Computed values

Within r²SCAN, Pd2Na7As (space group C2/m) (no spin) is found to have an E_form of -0.17 eV/atom.
Within the learned potential PET-MAD, at its own relaxed structure and not DFT's, Li2C6I (space group R3m) is found to have a V (MLIP-relaxed) of 13.20 Å^3/atom, a ML-potential formation energy at its own relaxed geometry of -0.335 eV/atom and an energy above the hull after geometry optimization with a machine-learning force field alone of 5 meV/atom.
Within HSE06, AlCsH4 (space group I4_1/amd) is found to have a theoretical smallest valence-to-conduction band separation at the same k-point of 5.56 eV.
Within r²SCAN, Mg4P2Te (space group R-3m) is found to have a conduction-band effective mass of 0.30 m0.